Computed values

compound, case, method, remark, result
IrO(CH₂CHCH₂)* dissociation into IrO* and CH₂CHCH₂* on Ir(211), -, optB88-vdW//rev-vdW-DF2, this method puts whole depositions too far uphill, reaction energy at infinite separation of the adsorbed species -1.03 eV
phosphosilicate glass (PSG) with P:Si = 1:8 (Si₃₂P₄O₇₄ model), "reaction P-O + NH3 → P-NH2 + H-O of one molecule with one P-O bond, attack on P in one PO4 unit, breaking a representative 1.55 Å bond to the O that bridges 1 P and 1 Si at 147°", PBE0-D3(BJ) on r²SCAN+rVV10 geometries, the same calculation in r2SCAN+rVV10 missed its lab check on reaction energies; the glass is a bond-switching model, energy of the product minus that of the free molecule plus the empty glass 0.56 eV
elementary step AlH₃Cl* → AlH₂Cl* + H* on the Al-terminated (110) surface of γ-TiAl, -, RPBE//rev-vdW-DF2, this method puts whole depositions too far uphill; a bond is so stretched that an adsorbate may be little more than its pieces, reaction energy at infinite separation of the adsorbed species -0.21 eV
the reaction Ru(CH3C(O)CC(CH3)O)(acac)* → Ru(acac)* + CH3C(O)CC(CH3)O* on Al-terminated RuAl(100), acac: acetylacetonate, r²SCAN+rVV10//rev-vdW-DF2, this method puts whole depositions too far uphill, reaction energy at infinite separation of the adsorbed species 0.70 eV